Computed values

Crystal	Symmetry	System	expt.	Theory	Remark	Surface energy γ [J/m^2]
tetragonal ZrO2	-	(101) slab, 11.8 Å thick layer	ZrO2 (tetragonal, P42/nmc): mean surface energy = 0.9 J/m² (nanostructure, surface enthalpy, nanocrystalline samples, area from XRD crystallite size, oxide melt solution calorimetry)	r2SCAN+D3(BJ)	-	1.5
monoclinic V2Cd2O7	C2/m	(110) slab, 11.1 Å thick layer	-	DFT-PBE	-	0.3
monoclinic BaNCSCl	P21/m	(010) slab, 4.6 Å thick layer	-	MACE-MPA-0 (machine-learned potential)	-	0.2
c-BN	-	(110) slab, 6.4 Å thick layer	-	DFT (LDA)	doubtful: it includes the strain energy of another functional's geometry	3.5